Calculated properties

- tetragonal ordered RhGa$_{0.2}$Al$_{0.8}$ [P4/mmm]: DFT (r2SCAN) electrons per atom (filled shells, Rh 4d) 8.5, band centre from the Fermi level (filled shells, Rh 4d) -3.57 eV, electrons per atom (filled shells, Ga 4s) 1.0, band centre from the Fermi level (filled shells, Ga 4s) -8.52 eV, electrons per atom (filled shells, Ga 4p) 2.1, band centre from the Fermi level (filled shells, Ga 4p) -5.05 eV